[r²SCAN] LiSi (#88): density = 1.87 g/cm³, energy above competing phases = -8 meV/atom, cohesive energy = 3.33 eV/atom [experiment: density 1.852 g/cm³]
[HSE06+D3] BiInO3 (Pnma): formation energy = -1.41 eV per atom
[r²SCAN+U] Ag2FeO4 (#70): net magnetic moment = 0.57 μB per atom
[r²SCAN+U] KV4O2F5 (#25): volume = 12.3 Å³ per atom